Computed values

free-standing (001) slab of tetragonal (P42/nmc) Hf<sub>0.5</sub>Zr<sub>0.5</sub>O<sub>2</sub> with 6 cation layers, indexing cell: 3.6 × 3.6 × 5.2 Å, cation order: alternating Hf/Zr planes, H<sub>2</sub>O coverage: 4 per 26 Å² cell on each face by r2SCAN on r2SCAN+rVV10 geometries (remark: not checked against measurements; it may have no barrier to the lower form; some molecules are loosely bound and turn easily; sensitive to the arrangement of H; only metastable) => absolute vacuum-level difference between the two surfaces 0.08 eV